Computed values

PBEsol gives Ca4FeNi2C5 (C2/m) ((001)-plane biaxial strain: +3%, cell clamped out of plane) (remark: not the ground state) an average distance from each atom to its closest neighbor of 1.909 angstrom, a minimum first-shell distance around Ca of 2.583 angstrom and a maximum first-shell bond length around calcium of 3.251 angstrom.

PBEsol gives Mn5Pt (Cmmm) (+1.12% shear strain between [001] and [100]) a calculated energy band gap of 0.00 eV.

GAM gives SbInO3 (Pnma) a volume per atom of 14.4 A^3/atom.

r2SCAN predicts that Ir3PtPd3Al (C2/c) (remark: without LO-TO splitting) has an ω_max(Γ) of 275 1/cm.

LDA gives lonsdaleite Si (sheared by +0.75% between the [0001] and [1-100] axes) (remark: doubtful: the gap is so narrow that the bands may be inverted) an electron effective mass of 0.27 m0. In the lab, unstrained Si (phase not stated) shows an electron mass of 0.19 m_e (lowest value of the anisotropic mass).

rMS-RPBEl gives TiRh2Al5 (P2/m) a volume per atom of 14.9 A^3/atom.

LDA predicts that SnGeS2Se2 (Cm) (remark: doubtful) has an electron effective mass of 0.35 m0.

r2SCAN predicts that CuAg3Zn2Si2S8 (P1) (uniaxial [010] strain of -1%) has a harmonic average of the effective mass of holes over crystal directions of 0.886 m0, a strain energy per atom of 0.417 meV/atom and a σ_uniaxial (tensile > 0) of -0.656 GPa.

r2SCAN predicts that Na2Li2MgZnTe4 (Cm) (+2.4% uniaxial strain along [010]) has an electron effective mass of 0.20 m0.

PBEsol gives Ba2TiSnO6 (P4/mmm) a G_H of 104.3 GPa, a VRH Young's modulus of 258.4 GPa, an elastic constant C11 of 296.8 GPa, an elastic constant C12 of 96.49 GPa and an elastic constant C13 of 98.12 GPa.

PBEsol predicts that FrKMnF5 (Pmmm) (+1.8% shear strain between [001] and [100]) (remark: doubtful) has an electron effective mass of 8.58 m0.

PET-OMat-S (machine-learned potential) predicts that Na2NbBr4I2 (I4/mmm) has a minimum optical phonon frequency ω_min at the Γ point (imaginary modes negative) of -78.18 1/cm.

PBEsol gives cubic V3Si (sheared by +0.75% between the [110] and [001] axes) a D(E) averaged from about 0.2 eV below to about 0.2 eV above E_F of 1.519 states/eV per atom, a strain energy per atom of 0.129 meV/atom and a σ_shear of 0.490 GPa.

HSE06 gives CsIBr6 (P-1) a calculated energy band gap of 2.66 eV.

PBEsol0 predicts that AgI3 (R-3m) has a calculated energy band gap of 1.54 eV.

PBEsol predicts that FeCo4Pd (P6/mmm) has a calculated energy band gap of 0.00 eV.

PBEsol+DMFT gives Cr3Co (Pm-3n) (-1.6% uniaxial strain along [001]) a maximum dynamically screened moment of a d shell in the paramagnetic state of 0.352 Bohr magnetons, a largest instantaneous d-shell magnetic moment of 1.989 Bohr magnetons and a m*/m_band of 1.462.

r²SCAN+D3(BJ) gives Ti4SnS10 (C2/m) (on the lattice of Hf4SnS10) an average distance from each atom to its closest neighbor of 2.428 angstrom and a mean distance d_avg of the 6 nearest atoms from the Ti site of 2.472 angstrom.

r2SCAN predicts that Pt2NiAg3 (C2/m) (using the Pt2NiCu3 cell parameters) has an average distance from each atom to its closest neighbor of 2.548 angstrom and a mean distance d_avg of the 12 nearest atoms from the Ag site of 2.622 angstrom.

PBEsol gives InTaNi2 (P4/mmm) a D(E) averaged from about 0.2 eV below to about 0.2 eV above E_F of 0.632 states/eV per atom, a mean Fermi velocity ⟨v_F⟩ of 3.483 10⁵ m/s, a G_H of 50.42 GPa, a VRH Young's modulus of 136.7 GPa, an elastic constant C11 of 205.7 GPa and an elastic constant C12 of 153.9 GPa.

rSCAN predicts that PtPdGeSi (Pm) (remark: doubtful: it includes the strain energy of another functional's geometry) has a ΔH_f of -0.51 eV per atom.

r2SCAN predicts that WMnFeGa (P4222) has a ΔH_f of 0.15 eV per atom.

r2SCAN predicts that Ga5Al3P8 (R3m) has a volume per atom of 20.3 A^3/atom.

MGGAC gives RuMnPt3Ni (P4mm) (under 2 GPa) (remark: doubtful) a calculated energy band gap of 0.00 eV.